compound; space group; case; method; remark; result
RbNaAu2Te2; Pmma; -; r²SCAN+rVV10; -; volume 31.4 Å³ per atom
Li2Sr6Cr2ON8; P-1; -; DFT-r2SCAN; -; net moment 0.00 μB per atom
β-NiZn; Pm-3m; -; DFT-r2SCAN; the magnetic order is undecided; "largest atomic moment 0.21 μB; magnetisation 0.10 T; size of the spin polarisation at Fermi level 11 %; lead of parallel spins over the best other order 4 meV per magnetic atom"
sodium iron fluoride (NaFe2F6); C2; -; r²SCAN+U; -; calculated least direct gap 3.09 eV
In2SiF6; Fm-3m; -; r²SCAN+rVV10; -; volume 16.1 Å³ per atom
Cs2BeSn4; F-43m; -; DFT-r2SCAN; -; "density 5.09 g/cm³; energy above competing phases 152 meV/atom; cohesive energy 2.69 eV/atom"
lead aluminum telluride (PbAl2Te4); I-4; -; DFT-HSE06; -; calculated band gap 1.71 eV
rubidium iron oxide (Rb3FeO4); P-42c; -; DFT-PBE; -; "largest atomic moment 1.94 μB; magnetisation 0.00 T; lead of parallel spins over the best other order -4 meV per magnetic atom"
thallium manganese chloride (Tl3MnCl5); P6_3/mcm; -; r²SCAN+U; -; "largest atomic moment 4.53 μB; magnetisation 0.00 T; lead of parallel spins over the best other order -3 meV per magnetic atom"
BrC4Tl; Immm; -; r²SCAN+rVV10; -; bulk modulus 70 GPa
cesium sodium telluride (CsNaTe); P4/nmm; -; DFT-HSE06; -; volume 40.7 Å³ per atom
BaPdF4; Cmc21; -; DFT-HSE06; -; calculated least direct gap 3.86 eV
barium rhenium oxide (BaReO3); Pm-3m; -; DFT-r2SCAN; -; "largest atomic moment 1.18 μB; magnetisation 0.00 T; lead of parallel spins over the best other order -406 meV per magnetic atom"
cesium cerium copper sulfide (CsCeCuS3); Cmcm; -; r²SCAN+rVV10; -; net moment 0.00 μB per atom
Ta3Ni4Ir3Pt2; C2/m; -; DFT-r2SCAN; -; net moment 0.00 μB per atom
barium calcium titanium oxide (Ba3Ca2Ti2O9); R-3m; -; DFT-HSE06; -; calculated band gap 4.06 eV
Ba3H2O8Sn2; P1; -; r²SCAN+rVV10; -; energy of formation -2.32 eV per atom
BrIPt; Cm; -; r²SCAN+rVV10; -; energy of formation -0.16 eV per atom
MnP-type IrSi; Pnma; -; DFT-PBE; -; "shear modulus 83.6 GPa; Young's modulus 222 GPa"
lanthanum copper scandium oxide (La2CuScO6); P2_1/c; -; DFT-r2SCAN; -; "density 6.41 g/cm³; energy above competing phases 48 meV/atom; cohesive energy 6.28 eV/atom"
Sb2TeO8; Cmmm; -; a learned potential, on a structure that the potential relaxed and DFT didn't; -; "volume by a learned potential, on a structure that it relaxed and DFT didn't 13.06 Å³ per atom; formation energy by a learned potential, on a structure that it relaxed and DFT didn't -1.177 eV per atom; energy above rivals by a learned potential, on a structure that it relaxed and DFT didn't 148 meV per atom"
zirconium nickel phosphide (ZrNiP); P6_3/mmc; wavelength: 633, thickness: 10; r²SCAN, for the best-conducting or the mean polarisation; -; energy of the lowest plasmon for the best-conducting or the mean polarisation 17.67 eV
Rb2NiMnCl6; P4/mmm; -; r²SCAN+U; -; energy of formation -1.71 eV per atom
scandium magnesium hydride (ScMgH4); P4/mmm; -; DFT-r2SCAN; -; volume 8.9 Å³ per atom